Computed values

| Formula | Case | Theory | Remark | Binding energy Eb of the iridium 4f7/2 level with respect to the Fermi energy after calibration to one experimental line [eV] | Binding energy offset of the iridium 4f7/2 photoemission peak from the substrate's own peak [eV] |
|---|---|---|---|---|---|
| Ir(111), with a quarter layer of O in fcc hollows (2×2) | surface Ir atom (bonded to 9 Ir, and to Cl of the adsorbate; 1.2 Å below the adsorbate-free surface's top heavy atom; one of 2 alike) beside intact adsorbed ZrCl4, coverage 0.98 per nm² | PBEsol ΔSCF on r2SCAN+rVV10 geometries | its lab check passed, but had no case like this | 60.49 | -0.32 |